Computed values

According to PBEsol, the (001) surface of CaMg4Ag2 in P42/mnm (4.5 Å film) (remark: doubtful) has a work function φ of 3.6 eV. According to r2SCAN+SOC, a neutral Cu monovacancy (site 3 of 4) in trigonal ScCu$_8$Sn$_3$ in P3m1 (36-atom supercell, referenced to the pure elements) (remark: doubtful: it includes the strain energy of another functional's geometry) has an energy of formation of 0.7 eV. At the PBEsol level, Zn4SiGe3O12 in P-1 shows an avg. distance from Si to its 6 NNs of 1.820 Å. At the PBEsol level, tetragonal BaIrRhB$_2$ in I-4m2 shows a volume of 17 Å^3/atom. According to vdW-DF-C09, HfZr3Re8 in P3m1 has an average DOS within approximately ±0.4 eV of the Fermi level of 0.928 states/eV per atom. According to r2SCAN, tetragonal Cd$_3$La$_4$Ge in P4/mmm has a computed electronic band gap of 0.0 eV. According to MS1, monoclinic Y$_2$CuSe in P2$_1$/m has an average DOS within approximately ±0.4 eV of the Fermi level of 0.626 states/eV per atom. According to r2SCAN, tetragonal NaCuC$_2$(110) surface in P4/mmm (7.9 Å thick) has a computed minimum direct energy gap of 1.415 eV. At the HSE06 level, triclinic Sc$_5$GeSe$_5$ in P-1 shows an average DOS within approximately ±0.4 eV of the Fermi level of 0.202 states/eV per atom. According to r2SCAN, monoclinic Y$_3$FeAg(010) surface in P2$_1$/m (7.6 Å thick) has a surface energy per unit area of 1.0 J m⁻². According to optPBE-vdW, a substitutional Y impurity at the La site in rhombohedral La$_2$SnI$_2$ in R-3m (1 out of 14) (remark: doubtful: it includes the strain energy of another functional's geometry) has a substitution energy E$_{sub}$ of 0.3 eV. At the TM level, InGaAl2O6 (indium gallium aluminum oxide) in #15 (remark: doubtful: it includes the strain energy of another functional's geometry) shows an E$_{form}$ of -2.4 eV atom⁻¹. According to HSE06, an Ag-on-Ge substitution (AgGe) in stannite Cu2ZnGeS4 in I-42m (1/4 substitution) (remark: doubtful: it includes the strain energy of another functional's geometry) has a substitution energy E$_{sub}$ of 3.6 eV. According to r2SCAN+D3(BJ), a nanosheet of monoclinic Hf$_3$Ti$_2$S$_{10}$ in C2/m (1-layer) has an E$_{vac}$ − E$_{VBM}$ of 6.5 eV. At the r2SCAN+rVV10 level, monoclinic Y$_4$RhNi(001) surface in C2/c (7.6 Å thick) shows an average DOS within approximately ±0.2 eV of the Fermi level of 1.034 states/eV per atom. At the r2SCAN+SOC level, Mn5Si3-type Ti$_5$Si$_3$ shows an average DOS within approximately ±0.4 eV of the Fermi level of 0.640 states/eV per atom. According to SCAN+rVV10, Ga substituting for Al (site 1 of 5) in Sr2AuAl7 in P4mm (1 in 28) (remark: doubtful: it includes the strain energy of another functional's geometry) has a substitution energy E$_{sub}$ of -0.3 eV. According to r2SCAN+SOC, chalcopyrite BeGeN$_2$(110) surface (5.9 Å thick) (remark: doubtful: it includes the strain energy of another functional's geometry) has a surface energy per unit area of 2.3 J m⁻². At the r2SCAN level, orthorhombic HfSnO$_4$ in Pnc2 (remark: doubtful) shows a hole effective mass m$_h$* harmonically averaged over directions of 2.453 mₑ. According to PBEsol, hexagonal Ba$_2$Au$_6$Ge$_3$(10-10) surface in P-62m (13.6 Å thick) has a work function φ of 3.2 eV. According to DD-PBE0, a substitutional Pb impurity at the Te site (site 4 of 5) in rhombohedral In$_7$Te$_{10}$ in R32 (1 out of 20) has a computed largest spacing between adjacent energy levels near the Fermi level of 1.379 eV and a computed HOMO-LUMO gap of 1.379 eV. According to r2SCAN, a substitutional Ge impurity at the Sb site in trigonal PtSbSe in P3m1 (1 out of 9) has a substitution energy E$_{sub}$ of 0.5 eV. According to HSE06, orthorhombic V$_3$W$_3$Mo$_2$(100) surface in Immm (7.7 Å thick) has a work function φ of 3.9 eV. At the HSE06 level, tetragonal CaZn$_2$GaSi(100) surface in I-4m2 (4.0 Å thick) shows a work function φ of 4.3 eV.